Computed values

Within r2SCAN+rVV10, wurtzite-type AlN with dysprosium substituted on 25% of the cation sites (zero pressure, one Al36Dy12N48 SQS) is found to have a mean Born effective charge of Al (perpendicular to c) of 2.62 e, a mean Born effective charge of Al (along c) of 2.71 e, a mean Born effective charge of Dy (perpendicular to c) of 3.11 e, a mean Born effective charge of Dy (along c) of 3.35 e, a mean Born effective charge of N (perpendicular to c) of -2.74 e and a mean Born effective charge of N (along c) of -2.87 e.
V_O + F near the interface of a-SiO2 on a-InGaZnO4 (model 2) (at a depth of 6.6 Å in amorphous InGaZnO4 from interface 1) was studied in r²SCAN (remark: one site in one model; a nearby site is lower; a lower state of another sort isn't counted; a lower structure may be missing; not checked against measurements), where its binding energy (positive if bound) relative to interstitial F 7.0 Å into the amorphous InGaZnO4 (Fermi level at the VBM of amorphous InGaZnO4) equals 2.31 eV and its binding energy (positive if bound) relative to interstitial F 7.0 Å into the amorphous InGaZnO4 (Fermi level at mid-gap of amorphous InGaZnO4) equals 2.85 eV.
the wet-chemical oxidation of the Si-H bond in a SiH(SiH3)2-H cluster representing silicon by aqueous HO2⁻ (no further explicit waters, etchant at 1 mol/L) was studied in ωB97M-V/C-PCM//B3LYP-D4 (remark: this method missed its lab check; with so few waters the separated reactants lie too high, so the etchant seems too reactive), where its Gibbs energy of the reactant complex relative to the separated reactants (25 °C) equals 29.1 kJ/mol and its Gibbs energy of the product complex relative to the separated reactants (25 °C) equals -441.4 kJ/mol.
Within rev-vdW-DF2, the transition state for diffusion of N into the Si-terminated TaSi2(10-12) surface (1.0 N atoms/nm², between its most stable site on the surface and that up to 2.15 Å deep) is found to have a vibrational frequency of N in the fixed host (lower of two modes across the path) of 320 cm⁻¹ and a vibrational frequency of N in the fixed host (higher of two modes across the path) of 727 cm⁻¹.
Within DD-PBE0 on r2SCAN+rVV10 geometries, perovskite BaTiO3 with 2 Zr for Ti in 8 formula units (one quasi-random cell, stress-free, space group Cm) (remark: not checked against measurements) is found to have a calculated band gap of 4.10 eV.
perovskite SrTiO3:Ta,N (1 Ta_Ti + 1 N_O per 8 f.u.) (lowest-energy config. found, stress = 0, SG P1, pseudocubic a ≤ b ≤ c, single domain, 0 K, const. strain) was studied in DFT-LDA (remark: the same calculation in r2SCAN+rVV10 missed its lab check; seems to include a switch that may be irreversible; the cell is polar, so this may be a frozen ferroelectric's response; omits the quantum motion that keeps real SrTiO3 non-polar), where its permittivity between fields of ±1 MV/cm (along a) equals 191, its polarization induced by 1 MV/cm (along a, in the stiffer sense) equals 11.67 μC/cm², its energy density stored at 1 MV/cm (along a, in the stiffer sense) equals 4.51 J/cm³, its polarization induced by 1 MV/cm (along a, in the softer sense) equals 22.07 μC/cm² and its energy density stored at 1 MV/cm (along a, in the softer sense) equals 5.13 J/cm³.
Y on Ga's site in wurtzite GaN [P63mc] (neutral, 1e20 defects/cm³, averaged over directions) was studied in r2SCAN + T-matrix and Boltzmann transport (remark: this method missed its lab check), where its reduction of the lattice thermal conductivity at 300 K equals 48 % and its added thermal resistivity at 300 K equals 3.9 m K/kW.
A C atom (bonded to 2 H, C and Al, and to Al of the surface) of intact adsorbed AlEt3 on clean NiAl(110) surface (coverage 1.08 × 10¹⁴ cm⁻²) was studied in RPBE ΔSCF on r2SCAN+rVV10 geometries (remark: its lab check passed, but had no case like this), where its core-level C 1s binding energy (from the Fermi level, calibrated to one measured line) equals 283.58 eV.
Within rev-vdW-DF2, the MoSi2(10-11) surface reaction CH3Cl* → CH3* + Cl* (hexagonal crystal structure, Si-terminated slab) is found to have a C-Cl distance in the transition state (breaking bond) of 2.31 Å, a magnitude of the transition state's imaginary frequency (rigid slab) of 438 cm-1, a net Bader charge on the adsorbate in the transition state of -0.29 e and a zero-point correction to the forward barrier of -0.05 eV.
Within CCSD(T)//ωB97X-D3(BJ), the gas-phase silylation IrCl(CO)3 + SiH4 → Ir(SiH3)(CO)3 + HCl (remark: not checked against measurements; its basis overbinds saddles with such heavy atoms, so the barrier is probably too low) is found to have a transition-state enthalpy at 298 K (relative to the separated reactants, singlet path, step 2 of 2) of 66.7 kJ/mol.
near-interface oxygen vacancy in a-HfO2/a-In3GaZn2O8 (0.5 Å into the amorphous In3GaZn2O8 from interface 2, total charge 0, reaction: the O vacancy + H2 → 2 H on its cations) was studied in r²SCAN (remark: one path at one site in one model; may include a change elsewhere in the stack; a lower spin state wasn't relaxed; only H's modes are counted, with one too many at the saddle; not checked against measurements), where its zero-point correction to the forward barrier (with hydrogen) equals -0.094 eV, its zero-point correction to the forward barrier (with deuterium) equals -0.067 eV, its zero-point correction to the reverse barrier (with hydrogen) equals -0.056 eV, its zero-point correction to the reverse barrier (with deuterium) equals -0.040 eV, its zero-point correction to the reaction energy (with hydrogen) equals -0.038 eV and its zero-point correction to the reaction energy (with deuterium) equals -0.027 eV.
Ge (germanium) [Fd-3m] (tensile axis ∥ [100], all other σ_ij = 0) was studied in r²SCAN, where its distance between the Ge-Ge neighbours that the load stretches most (at 0% tensile strain) equals 2.460 Å, its distance between the Ge-Ge neighbours that the load stretches most (at 1% tensile strain) equals 2.464 Å, its distance between the Ge-Ge neighbours that the load stretches most (at 2.5% tensile strain) equals 2.471 Å, its distance between the Ge-Ge neighbours that the load stretches most (at 5% tensile strain) equals 2.483 Å, its distance between the Ge-Ge neighbours that the load stretches most (at 7.5% tensile strain) equals 2.498 Å and its distance between the Ge-Ge neighbours that the load stretches most (at 10% tensile strain) equals 2.514 Å.
A Cu-for-Mg substitution in normal spinel magnesium aluminate was studied in r²SCAN (remark: the spin is unsure), where its local moment on the Cu atom (charge 0, in its PAW sphere) equals 0.72 μB.
Within r2SCAN+rVV10, wurtzite AlN co-doped with Zn (16.7% of cation sites) and Ti (16.7% of cation sites) ((0001) film, +2% biaxial strain, one Al32Zn8Ti8N48 SQS, single-domain) (remark: not checked against measurements) is found to have a piezoelectric constant e33 of 2.23 C/m², a piezoelectric constant e31 of -0.41 C/m², a piezoelectric constant e15 of -0.12 C/m² and a piezoelectric constant e31,f of a clamped film of -1.50 C/m².
the reaction Cu(hfac)2* → Cu(hfac)* + hfac* on Al-terminated θ-CuAl2(001) precovered with 3.8 CH3 per nm² (1.83 nm² cell, hfac: hexafluoroacetylacetonate) was studied in r2SCAN+rVV10//rev-vdW-DF2 (remark: the same calculation in rev-vdW-DF2 missed its lab check on clean surfaces' barriers; the saddle has no imaginary mode on a rigid slab; the surface itself rearranges; the search may have missed a lower arrangement of the layer), where its energy of the transition state relative to the gas-phase reactant equals -6.11 eV.
A Ti atom (bonded to 4 Cl, and to O of the surface) of intact adsorbed TiCl4 on a-InGaZnO4 functionalized with OH at 6.9 groups/nm² (coverage 0.86 × 10¹⁴ cm⁻²) was studied in r2SCAN on r2SCAN+rVV10 geometries (remark: one small patch, and a learned potential made the glass; the surface is metastable, as it has a lower form; a bond of the surface opens; less sure, as electrons probably drifted into a level that the hole pulls down), where its Bader charge of Ti (with the core hole, counting its charge) equals 1.82 e and its adsorbate's gain of Bader electrons with the core hole (which overstates the charge transfer) equals 0.54.